First-principles data

Task: estimate the DFT-LDA result for a bilayer of α-In2Se3 (fourfold side down) on α-In2Se3 (fourfold side up) in AcBbA AbBcA stacking (at +1% biaxial strain, sites lettered from the bottom, anions in capitals) (remark: not checked against measurements; a layer's own planes slip at some shifts, so it may keep its form only by symmetry).
Answer: E − E(AcBbA BcCaB) 90.90 meV per unit cell and interlayer separation measured between the facing planes of atoms 3.759 Å